a free-standing (010) film of 6 cation layers cut from monoclinic (P21/c) ZrO2, with 2 HF taken up on each face per 27 Å² cell | LDA on r2SCAN+rVV10 geometries (remark: not checked against measurements; sensitive to the arrangement of H) | absolute value of the vacuum-level discontinuity across the film: 0.00 eV
InN (0001) surface, 2×2, In adatoms, otherwise adsorbate-free, reaction SiH4(g) → SiH3* + H* (dissociative adsorption; SiH3 goes to the In adatom and H to the In rest atom) at an adatom and the nearest rest atom (bare In and bare In), 1.30 nm² surface cell | r2SCAN+rVV10 (remark: other bonds change too) | Bader partial charge of the reacting silicon atom at the transition state: 1.72 e | Bader partial charge of the reacting hydrogen atom at the transition state: -0.42 e
polar orthorhombic (Pca21) Hf0.5Zr0.5O2 with La on 6.25% of the cation sites and compensating vacancies on 1.56% of the O sites, in-plane lattice fixed to the polar phase's (001) plane at -3% biaxial strain, most stable orientation of this phase, one Hf15Zr15La2O63 special quasirandom structure | DFT-r2SCAN (remark: not checked against measurements) | calculated bandgap energy (counting any defect levels): 4.1 eV
Rh in Fm-3m, No. 225, Os on a lattice site (Os_{Rh}) | r2SCAN + defect scattering theory | specific residual resistivity (dilute limit): 0.957 μΩ cm per at.%
the gas-phase dissociation PGMEA → CH3OCH2CH(CH3)OCO + CH3, parent molecule: 1-methoxy-2-propyl acetate | r2SCAN-D4//ωB97X-D3(BJ) (remark: not checked against measurements) | bond dissociation energy at 0 K: 3.69 eV
SiMe3Cl adsorbed on amorphous SiO2 with 4.1 OH per nm², molecular adsorption, coverage 0.69 nm⁻² | r2SCAN+rVV10 (remark: one small patch, and a learned potential made the glass; the surface is metastable, as it has a lower form) | Bader net charge on the adsorbed molecule or its fragments: 0.06 e | vacuum-level change caused by the adsorbate: -0.02 eV
m-HfO2(-111) fluorinated to 18.3 F per nm², ligand transfer F* + Sn(acac)2 → acac* + SnF(acac), which hands acac to a top Hf atom (originally bonded to 5 F and 3 O), 1.31 nm² surface cell | HSE06-D3(BJ)//r2SCAN+rVV10 (remark: not checked against measurements; the starting site has a lower form; the surface is metastable, as it has a lower form) | initial-state adsorption energy E_ads (negative values indicate binding): -1.03 eV | ΔE_rxn (separated reactants → separated products): -0.81 eV | ΔE from separated reactants to adsorbed products, prior to desorption: -2.29 eV | energy to desorb the gaseous product: 1.47 eV
gas-phase ion-pair formation e⁻ + n-C5H12 → CH3CH2CHCH2CH3⁺ + H⁻ + e⁻, parent molecule: pentane | CCSD(T)//ωB97X-D3(BJ) (remark: not checked against measurements) | 0 K thermochemical limit for the reaction: 10.61 eV
InGaZnO4 (amorphous), In atom (bonded to 4 O; 2.97 Å from the defect) at an O vacancy holding two H (charge +2; as one H on metal and a hydroxyl; the missing O was bonded to 3 In and 1 Zn; nearest metals Zn at 1.7 Å, In at 2.2 Å, In at 2.3 Å, In at 2.5 Å and Zn at 3.0 Å) | HSE06 on r2SCAN geometries (remark: such values missed their lab check, which had only other elements; a learned potential made the glass) | quadrupole coupling constant C_Q of ¹¹⁵In: 289 MHz
Mo(110) with half a monolayer of O adsorbed at three-fold hollows in a (2×1) pattern, surface Mo atom (bonded to O and 10 Mo, and to 2 O and Ru of the adsorbate; 1.0 Å below the adsorbate-free surface's top heavy atom) beside reacted RuO4 (split into O3Ru (on Mo) and O (on Mo)), surface coverage 0.89 nm⁻² | r2SCAN ΔSCF on r2SCAN+rVV10 geometries (remark: its lab check passed, but had no case like this; other products may be lower) | Mo 3d5/2 binding energy (referenced to the Fermi level, calibrated to one measured line): 228.42 eV | Mo 3d5/2 binding energy shift relative to the substrate peak: 0.53 eV | initial-state term of ΔE_B(Mo 3d5/2) relative to the substrate line: 0.58 eV | final-state (screening) contribution to the Mo 3d5/2 binding energy shift from the substrate line: -0.05 eV
Si in Fd-3m, interstitial Al at the Frank partial of vacancy type, Burgers vector 1/3⟨111⟩, line along ⟨110⟩, fault plane (111), core structure: 5/7 ring, with every atom fourfold, one defect per 15.4 Å of line | HSE06 on r2SCAN geometries (remark: the same calculation in r2SCAN missed its lab check) | defect–dislocation interaction energy at E_F = E_g/2 above the VBM, attraction counted as positive, charge 0 at the core and +1 in bulk: 1.58 eV | dislocation binding energy of the defect with charge +1, positive if attractive: 1.48 eV
YSi in Cmcm, No. 63, substitutional Y on the Si sublattice paired with a single Si vacancy | r2SCAN + transition-state theory with r2SCAN vibrations (remark: this method missed its lab check on diffusion in compounds; uses lower magnetic states in which it wasn't relaxed) | lg D of the migrating defect in the [100] direction (a axis), D in cm² s⁻¹, 300 °C: -30.6